Calculations on a surface Cu atom (bonded to H and 9 Cu, and to Si of the adsorbate; level with the adsorbate-free surface's top heavy atom; one of 2 alike) beside intact adsorbed SiH2(NMe2)2 on bare (111)-oriented copper surface (coverage 1.14 × 10¹⁴ cm⁻²) with r2SCAN ΔSCF on r2SCAN+rVV10 geometries (remark: its lab check passed, but had no case like this) yield a Cu 2p3/2 BE (vs. E<sub>F</sub>, one-point calibration to experiment) of 933.35 eV, a copper 2p3/2 core-electron binding energy shift (ΔCEBE) from the same level in the substrate of 0.54 eV, a ΔBE_initial(Cu 2p3/2) vs. substrate peak of 0.70 eV and a final-state component of the Cu 2p3/2 CLS (referenced to the substrate line) of -0.16 eV.